Simulation summary

- Ti2PbBaO6 (space group P4mm, No. 99): HSE06 calculated direct gap Eg,dir 3.929 eV